Simulation summary

Q: What does PET-OMat-S (machine-learned potential) give for a Sb atom occupying a Te lattice site (site 3 of 3) in ordered W0.5Mo0.5Se0.5Te1.5 (space group No. 156) (1/12 substitution) (remark: doubtful: it includes the strain energy of another functional's geometry)?
A: The ΔE_sub is 0.9 eV.